Simulation summary

A sheet of VSSe (two layers, parallel, Se over S) was studied in LDA, where its density of states within about 0.2 eV of the Fermi level equals 0.809 states/eV per atom, its spin polarisation near the Fermi level equals 1.07 % and its largest spin moment on one atom equals 0.298 μB.